Simulation summary

N in place of O at the 180° domain wall on (010) in polar orthorhombic (Pca21) HfO2, with the tetragonal pattern reversed and the polar layers in register, which is locally Pbca, charge -1, defect at (0.25, 0.75, 0.25) of the non-polar parent's cell, 3-fold O site, one defect per 53 Å² of wall, wall moving with oxygen staying in its cation tetrahedron | r2SCAN on r2SCAN+rVV10 geometries (remark: not checked against measurements; uncorrected for its images' field, which can attract the wall) | ΔE‡ of the domain-wall step through the defect, easier direction 1.942 eV | ΔE‡ of the domain-wall step through the defect, harder direction 1.994 eV | highest overall energy barrier for domain-wall motion past the defect in the easier direction 2.254 eV | highest overall energy barrier for domain-wall motion past the defect in the harder direction 2.302 eV
Al in place of Hf at the 180° domain wall on (110) in polar orthorhombic (Pca21) HfO2, with the tetragonal pattern reversed and the polar layers in register, charge -1, defect at (0, 0, 0) of the non-polar parent's cell, one defect per 73 Å² of wall, wall moving with oxygen crossing the cation plane | LDA on r2SCAN+rVV10 geometries (remark: not checked against measurements; depends on the cell's width; a lower path may be missing; uncorrected for its images' field, which can attract the wall) | ΔE‡ of the domain-wall step through the defect, easier direction 0.236 eV | ΔE‡ of the domain-wall step through the defect, harder direction 0.370 eV | highest overall energy barrier for domain-wall motion past the defect in the easier direction 0.382 eV | highest overall energy barrier for domain-wall motion past the defect in the harder direction 0.440 eV
Sc substituting for Hf at the 180° domain wall on (100) in ferroelectric orthorhombic (Pca2_1) Hf0.5Zr0.5O2, with the tetragonal pattern reversed and the polar layers in register, cations ordered in planes that alternate along c, charge -1, defect at (0, 0, 0) of the non-polar parent's cell, one defect per 51 Å² of wall, wall moving with oxygen crossing the cation plane | r2SCAN+rVV10 (remark: not checked against measurements; uncorrected for its images' field, which can attract the wall) | ΔE‡ of the domain-wall step through the defect, easier direction 0.024 eV | ΔE‡ of the domain-wall step through the defect, harder direction 0.156 eV | highest overall energy barrier for domain-wall motion past the defect in the easier direction 0.168 eV | highest overall energy barrier for domain-wall motion past the defect in the harder direction 0.207 eV
substitutional Ta_Ti at the 180° domain boundary on (100) in tetragonal BaTiO3, biaxially clamped to SrTiO3 along a and b, defect charge state +1, located at (0.5, 0.5, 0.5) of the paraelectric parent cell, periodic wall area 65 Å² per defect, wall moved without bending | PBEsol on r2SCAN+rVV10 geometries (remark: not checked against measurements; uncorrected for its images' field, which can attract the wall) | ΔE‡ of the domain-wall step through the defect, easier direction 0.210 eV | ΔE‡ of the domain-wall step through the defect, harder direction 0.210 eV | highest overall energy barrier for domain-wall motion past the defect in the easier direction 0.314 eV | highest overall energy barrier for domain-wall motion past the defect in the harder direction 0.314 eV
N substituting for O at the 180° domain wall on (100) in ferroelectric orthorhombic (Pca2_1) Hf0.5Zr0.5O2, with the tetragonal pattern reversed and the polar layers in register, cations ordered in planes that alternate along c, charge -1, defect at (0.25, 0.25, 0.25) of the non-polar parent's cell, 4-fold O site, one defect per 51 Å² of wall, wall moving with oxygen crossing the cation plane | r2SCAN on r2SCAN+rVV10 geometries (remark: not checked against measurements; a lower state, in which the wall leaves or distant rows reverse, isn't counted; uncorrected for its images' field, which can attract the wall) | ΔE‡ of the domain-wall step through the defect, easier direction 0.024 eV | ΔE‡ of the domain-wall step through the defect, harder direction 0.164 eV
Nd substituting for Hf at the 180° domain wall on (010) in ferroelectric orthorhombic (Pca2_1) Hf0.5Zr0.5O2, wall propagation by O passage through the cation plane, tetragonal mode flipped with zero polar-layer shift (local Pbca stacking), (001)-layered cations, defect charge -1, located at (0, 0, 0) of the nonpolar prototype cell, areal defect density 1/(53 Å²) | r2SCAN+rVV10 (remark: not checked against measurements; uncorrected for its images' field, which can attract the wall) | ΔE‡ of the domain-wall step through the defect, easier direction 0.769 eV | ΔE‡ of the domain-wall step through the defect, harder direction 0.846 eV | highest overall energy barrier for domain-wall motion past the defect in the easier direction 0.837 eV | highest overall energy barrier for domain-wall motion past the defect in the harder direction 0.902 eV
V_O point defect at the 180° DW on (010) in o-HfO2 (Pca2_1), tetragonal order parameter of opposite sign on the two sides, polar layers in registry, local Pbca stacking, charge q = 0, defect at (0.25, 0.25, 0.25) referred to the nonpolar parent cell, O site (CN 4), 53 Å² of wall per defect, wall moves by O shifting across the cation plane | HSE06 on r2SCAN+rVV10 geometries (remark: not checked against measurements) | ΔE‡ of the domain-wall step through the defect, easier direction 0.970 eV | ΔE‡ of the domain-wall step through the defect, harder direction 0.971 eV | highest overall energy barrier for domain-wall motion past the defect in the easier direction 0.970 eV | highest overall energy barrier for domain-wall motion past the defect in the harder direction 0.977 eV | DW migration barrier, defect-free, same wall area 0.930 eV
F substituting for O at the 180° domain wall on (010) in ferroelectric orthorhombic (Pca2_1) HfO2, tetragonal order parameter of opposite sign on the two sides, polar layers in registry, local Pbca stacking, charge q = +1, defect at (0.25, 0.75, 0.25) referred to the nonpolar parent cell, O site (CN 3), 53 Å² of wall per defect, wall moves by O shifting across the cation plane | r2SCAN on r2SCAN+rVV10 geometries (remark: not checked against measurements; uncorrected for its images' field, which can attract the wall) | ΔE‡ of the domain-wall step through the defect, easier direction 0.885 eV | ΔE‡ of the domain-wall step through the defect, harder direction 0.953 eV | highest overall energy barrier for domain-wall motion past the defect in the easier direction 0.982 eV | highest overall energy barrier for domain-wall motion past the defect in the harder direction 0.983 eV
Ca_Al at the 180° (10-10) domain wall in wurtzite AlN, zigzag inversion domain boundary (IDB*), charge state q = -1, one defect per 93 Å² of wall, planar wall motion | PBEsol on r2SCAN+rVV10 geometries (remark: not checked against measurements; uncorrected for its images' field, which can attract the wall) | ΔE‡ of the domain-wall step through the defect, easier direction 2.925 eV | ΔE‡ of the domain-wall step through the defect, harder direction 3.228 eV | highest overall energy barrier for domain-wall motion past the defect in the easier direction 3.159 eV | highest overall energy barrier for domain-wall motion past the defect in the harder direction 3.228 eV
Zr substituting for Hf at the 180° domain wall on (100) in ferroelectric orthorhombic (Pca2_1) HfO2, tetragonal mode preserved across the wall, polar layers in registry, charge state 0, defect at (0, 0, 0) in the nonpolar parent cell, one defect per 51 Å² of wall, wall motion with O remaining inside its cation tetrahedron | r2SCAN on r2SCAN+rVV10 geometries (remark: not checked against measurements; the fixed cell favours places midway through a step; depends on the cell's width) | ΔE‡ of the domain-wall step through the defect, easier direction 0.263 eV | ΔE‡ of the domain-wall step through the defect, harder direction 0.263 eV | highest overall energy barrier for domain-wall motion past the defect in the easier direction 0.328 eV | highest overall energy barrier for domain-wall motion past the defect in the harder direction 0.329 eV
co-substituted Sc_Al–O_N pair at the 180° (10-10) DW in wurtzite-phase AlN, zigzag-type IDB*, q = +1, defect coordinates (0.333, 0.667, 0) and (0.333, 0.667, 0.5) referred to the non-polar parent structure, defect coverage of one per 93 Å² of wall, planar wall displacement | r2SCAN on r2SCAN+rVV10 geometries (remark: not checked against measurements; uncorrected for its images' field, which can attract the wall) | ΔE‡ of the domain-wall step through the defect, easier direction 3.026 eV | ΔE‡ of the domain-wall step through the defect, harder direction 3.547 eV | highest overall energy barrier for domain-wall motion past the defect in the easier direction 3.376 eV | highest overall energy barrier for domain-wall motion past the defect in the harder direction 3.552 eV
a vacancy of Ga at the 180° domain wall on (21-30) in wurtzite GaN, an IDB* with a kink every 2½ cells, whose step moves those kinks, charge -3, one defect per 87 Å² of wall | HSE06 on r2SCAN+rVV10 geometries (remark: not checked against measurements; uncorrected for its images' field, which can attract the wall) | ΔE‡ of the domain-wall step through the defect, easier direction 0.383 eV | ΔE‡ of the domain-wall step through the defect, harder direction 0.387 eV | highest overall energy barrier for domain-wall motion past the defect in the easier direction 1.719 eV | highest overall energy barrier for domain-wall motion past the defect in the harder direction 1.922 eV
Sc_Al at the 180° (11-20) domain wall in wurtzite AlN, armchair IDB, q = 0, 1 defect per 107 Å² of wall, rigid planar wall motion | r2SCAN+rVV10 (remark: not checked against measurements) | ΔE‡ of the domain-wall step through the defect, easier direction 1.872 eV | ΔE‡ of the domain-wall step through the defect, harder direction 1.872 eV | highest overall energy barrier for domain-wall motion past the defect in the easier direction 2.111 eV | highest overall energy barrier for domain-wall motion past the defect in the harder direction 2.111 eV | DW migration barrier, defect-free, same wall area 2.042 eV
Si substituting for Hf at the 180° domain wall on (010) in ferroelectric orthorhombic (Pca2_1) HfO2, tetragonal order parameter of opposite sign on the two sides, polar layers in registry, local Pbca stacking, charge q = 0, defect at (0, 0, 0) referred to the nonpolar parent cell, 106 Å² of wall per defect, wall moves by O shifting across the cation plane | LDA on r2SCAN+rVV10 geometries (remark: not checked against measurements) | ΔE‡ of the domain-wall step through the defect, easier direction 0.987 eV | ΔE‡ of the domain-wall step through the defect, harder direction 1.334 eV | highest overall energy barrier for domain-wall motion past the defect in the easier direction 1.757 eV | highest overall energy barrier for domain-wall motion past the defect in the harder direction 1.766 eV | DW migration barrier, defect-free, same wall area 1.542 eV
Ca_Ga at the 180° (10-10) domain wall in wurtzite GaN, zigzag inversion domain boundary (IDB*), charge state q = -1, one defect per 99 Å² of wall, planar wall motion | LDA on r2SCAN+rVV10 geometries (remark: not checked against measurements; uncorrected for its images' field, which can attract the wall) | ΔE‡ of the domain-wall step through the defect, easier direction 3.341 eV | ΔE‡ of the domain-wall step through the defect, harder direction 3.737 eV | highest overall energy barrier for domain-wall motion past the defect in the easier direction 3.737 eV | highest overall energy barrier for domain-wall motion past the defect in the harder direction 3.738 eV
yttrium replacing hafnium paired with a vacancy of oxygen at the 180-degree domain wall on (010) in polar orthorhombic (Pca21) Hf0.5Zr0.5O2, Pbca-like DW, reversed tetragonal mode, in-register polar layers, c-layered cations, q = +1, pair at nonpolar parent positions (0, 0, 0) and (0.25, -0.25, 0.25), O site (CN = 3), ADW = 53 Å² per pair, DW motion via the through-cation-plane O path | r2SCAN on r2SCAN+rVV10 geometries (remark: not checked against measurements; uncorrected for its images' field, which can attract the wall) | ΔE‡ of the domain-wall step through the defect, easier direction 0.928 eV | ΔE‡ of the domain-wall step through the defect, harder direction 1.036 eV | highest overall energy barrier for domain-wall motion past the defect in the easier direction 1.001 eV | highest overall energy barrier for domain-wall motion past the defect in the harder direction 1.036 eV